First-principles data

* YZrIn6 in P4/mmm: DFT (r2SCAN) density 7.70 g cm⁻³, formation energy with respect to competing phases 19 meV/atom, cohesive energy of the solid 3.44 eV/atom, DOS at EF 0.35 per eV per atom
* Cu2B2TeS3 in #5: DFT (r2SCAN) density 4.90 g cm⁻³, formation energy with respect to competing phases 119 meV/atom, cohesive energy of the solid 4.15 eV/atom
* CaCdSe2 in P-4m2: r²SCAN+rVV10 density 4.09 g cm⁻³, formation energy with respect to competing phases 204 meV/atom, cohesive energy of the solid 3.56 eV/atom
* MgZrO3 in R-3: DFT (r2SCAN) density 4.69 g cm⁻³, formation energy with respect to competing phases 73 meV/atom, cohesive energy of the solid 6.54 eV/atom
* PdW7Se16 in #1: r²SCAN+rVV10 density 8.74 g cm⁻³, formation energy with respect to competing phases 100 meV/atom, cohesive energy of the solid 4.91 eV/atom
* SmNi3Zn9 in #12: DFT (r2SCAN) density 8.23 g cm⁻³, formation energy with respect to competing phases 14 meV/atom, DOS at EF 0.45 per eV per atom
* Ti3TaN4 in #221: DFT (r2SCAN) density 8.06 g cm⁻³, formation energy with respect to competing phases 64 meV/atom, cohesive energy of the solid 6.88 eV/atom, DOS at EF 0.42 per eV per atom
* wolframite-type MnMoO4 in #13: r²SCAN+U+rVV10 density 5.26 g cm⁻³, formation energy with respect to competing phases -83 meV/atom; vs measured: MnMoO4 (α, C2/m): density = 4.05 g/cm³ (297 K, pycnometry)
* NiAs-type TiAs in #194: r²SCAN+rVV10 density 5.84 g cm⁻³, formation energy with respect to competing phases 10 meV/atom, cohesive energy of the solid 5.06 eV/atom, DOS at EF 0.79 per eV per atom
* MgGe2B2O8 in #2: r²SCAN+rVV10 density 4.35 g cm⁻³, formation energy with respect to competing phases 185 meV/atom, cohesive energy of the solid 5.67 eV/atom
* NiCo8Rh15S32 in #166: DFT (r2SCAN) density 5.46 g cm⁻³, formation energy with respect to competing phases 7 meV/atom, cohesive energy of the solid 4.50 eV/atom
* Pb(HCO2)2 in #19: r²SCAN+rVV10 density 4.81 g cm⁻³, formation energy with respect to competing phases 133 meV/atom, cohesive energy of the solid 4.92 eV/atom